DFT results

| crystal | system | functional | remark | quadrupole coupling C_Q of ¹⁷O [MHz] |
|---|---|---|---|---|
| InGaZnO4 in a low-density amorphous state at 5.53 g/cm³ | O atom (bonded to 1 In and 2 Ga at 1.82 to 2.15 Å), defect-free, quenched sample 6 | r2SCAN with semicore states | such values missed their lab check; a learned potential made the glass | 5.51 |